| Compound | System | Functional | Remark | Result |
|---|---|---|---|---|
| a-InGaZnO4 (low density, 4.75 g/cc) | O atom (bonded to 1 Ga and 2 Zn; 3.96 Å from the defect) at interstitial H (charge -1; as a hydroxyl; nearest metals In at 2.5 Å, Zn at 2.7 Å, Zn at 2.7 Å, In at 3.6 Å and Ga at 3.6 Å) | HSE06 on r²SCAN geometries | such values missed their lab check; a learned potential made the glass; metals trap two of the electrons, and in HSE06 such forms are almost never as stable as charge +1 | quadrupole coupling C_Q of ¹⁷O 4.57 MHz |
| amorphous In-Zn-O with In:Zn = 2:1 | O atom (bonded to 4 In and 1 Zn; 3.06 Å from the defect) at interstitial H (charge -1; as H on metal; nearest metals In at 1.9 Å, In at 1.9 Å, In at 2.5 Å, In at 3.1 Å and In at 3.4 Å) | r2SCAN | such values missed their lab check; a learned potential made the glass; the structure isn't a minimum in HSE06; usually not the lowest form at this charge; includes a lasting rearrangement of the glass | quadrupole coupling C_Q of ¹⁷O -1.49 MHz; field-gradient asymmetry η 0.43 |
| amorphous mixed oxide of indium, gallium and zinc in the atomic proportions 2:3:1 | O atom (bonded to 1 In and 2 Ga; 2.59 Å from the defect) at an O vacancy holding two H (charge 0; as two H on metals; the missing O was bonded to 1 In and 2 Ga; nearest metals Ga at 1.8 Å, In at 2.2 Å, Ga at 2.4 Å, Ga at 3.4 Å and Ga at 3.8 Å) | LAK on r²SCAN geometries | such values missed their lab check; a learned potential made the glass | quadrupole coupling C_Q of ¹⁷O 4.60 MHz |
| amorphous In-Zn-O with In:Zn = 5:1 | O atom (bonded to 2 In and 1 Zn; to 3 In and 1 Zn without the defect; 2.88 Å from the defect) at an O vacancy holding one H (charge -1; as H on metal; the missing O was bonded to 4 In; nearest metals In at 1.9 Å, In at 2.0 Å, In at 2.3 Å, In at 2.9 Å and Zn at 3.7 Å) | LAK on r²SCAN geometries | such values missed their lab check; a learned potential made the glass; it may ionize in a larger cell; metals trap two of the electrons, and in HSE06 such forms are almost never as stable as charge +1 | quadrupole coupling C_Q of ¹⁷O 3.44 MHz |